Calculated properties

a CaFI/zirconium diselenide van der Waals heterostructure was studied in r²SCAN+rVV10 with HSE06 band edges (remark: this method failed a lab check: barrier for holes), where its E$_{v}$(ZrSe$_{2}$) - E$_{v}$(CaFI) equals 1.04 eV. a gallium(II) sulfide/Mo$_{0.75}$W$_{0.25}$Se$_{2}$ van der Waals heterostructure was studied in r²SCAN+rVV10 with HSE06 band edges (remark: this method failed a lab check: barrier for holes), where its E$_{v}$(Mo$_{0.75}$W$_{0.25}$Se$_{2}$) - E$_{v}$(GaS) equals 1.28 eV. GaS on WTeSe was studied in r²SCAN+rVV10 with HSE06 band edges (remark: this method failed a lab check: barrier for holes), where its E$_{v}$(WTeSe) - E$_{v}$(GaS) equals 1.43 eV. a PtSSe/molybdenum diselenide van der Waals heterostructure was studied in r²SCAN+rVV10 with HSE06 band edges (remark: this method failed a lab check: barrier for holes), where its E$_{v}$(MoSe$_{2}$) - E$_{v}$(PtSSe) equals 0.354 eV. a PtTeS/Mo$_{0.25}$W$_{0.75}$Te$_{2}$ van der Waals heterostructure was studied in r²SCAN+rVV10 with HSE06 band edges (remark: unreliable, as it has next to no gap; this method failed a lab check: barrier for holes), where its E$_{v}$(Mo$_{0.25}$W$_{0.75}$Te$_{2}$) - E$_{v}$(PtTeS) equals 1.14 eV. a PtTeSe/Mo$_{0.25}$W$_{0.75}$S$_{2}$ van der Waals heterostructure was studied in r²SCAN+rVV10 with HSE06 band edges (remark: this method failed a lab check: barrier for holes), where its E$_{v}$(Mo$_{0.25}$W$_{0.75}$S$_{2}$) - E$_{v}$(PtTeSe) equals -0.331 eV. Within r²SCAN+rVV10 with HSE06 band edges, MoS2 on Mo0.75W0.25Se2 (remark: this method failed a lab check: barrier for holes) is found to have an E$_{v}$(Mo$_{0.75}$W$_{0.25}$Se$_{2}$) - E$_{v}$(MoS$_{2}$) of 0.705 eV. Within r²SCAN+rVV10 with HSE06 band edges, a WSSe/titanium nitride bromide van der Waals heterostructure (remark: unreliable, as it has next to no gap; this method failed a lab check: barrier for holes) is found to have an E$_{v}$(TiNBr) - E$_{v}$(WSSe) of -1.38 eV. a WSi$_{2}$N$_{4}$/ZrSSe van der Waals heterostructure was studied in r²SCAN+rVV10 with HSE06 band edges (remark: this method failed a lab check: barrier for holes), where its E$_{v}$(ZrSSe) - E$_{v}$(WSi$_{2}$N$_{4}$) equals -0.645 eV. Within r²SCAN+rVV10 with HSE06 band edges, a CH/platinum disulfide van der Waals heterostructure (remark: this method failed a lab check: barrier for holes) is found to have an E$_{v}$(PtS$_{2}$) - E$_{v}$(CH) of -1.48 eV. WTeS on Mo0.75W0.25Te2 was studied in r²SCAN+rVV10 with HSE06 band edges (remark: this method failed a lab check: barrier for holes), where its E$_{v}$(Mo$_{0.75}$W$_{0.25}$Te$_{2}$) - E$_{v}$(WTeS) equals 0.946 eV. a Mo$_{0.25}$W$_{0.75}$Te$_{2}$/tin monosulfide van der Waals heterostructure was studied in r²SCAN+rVV10 with HSE06 band edges (remark: this method failed a lab check: barrier for holes), where its E$_{v}$(SnS) - E$_{v}$(Mo$_{0.25}$W$_{0.75}$Te$_{2}$) equals -0.255 eV. SnSb2Te4 on Sb2Te3 was studied in r²SCAN+rVV10 with HSE06 band edges (remark: this method failed a lab check: barrier for holes), where its E$_{v}$(Sb$_{2}$Te$_{3}$) - E$_{v}$(SnSb$_{2}$Te$_{4}$) equals -0.155 eV. Within r²SCAN+rVV10 with HSE06 band edges, a WSeTe/Mo$_{0.25}$W$_{0.75}$S$_{2}$ van der Waals heterostructure (remark: this method failed a lab check: barrier for holes) is found to have an E$_{v}$(Mo$_{0.25}$W$_{0.75}$S$_{2}$) - E$_{v}$(WSeTe) of -1.25 eV. Within r²SCAN+rVV10 with HSE06 band edges, a cadmium chloride/gallium germanium telluride van der Waals heterostructure (remark: this method failed a lab check: barrier for holes) is found to have an E$_{v}$(GaGeTe) - E$_{v}$(CdCl$_{2}$) of 3.61 eV. Within r²SCAN+rVV10 with HSE06 band edges, ZrSe3 on phosphorene (remark: this method failed a lab check: barrier for holes) is found to have an E$_{v}$(phosphorene) - E$_{v}$(ZrSe$_{3}$) of 0.452 eV.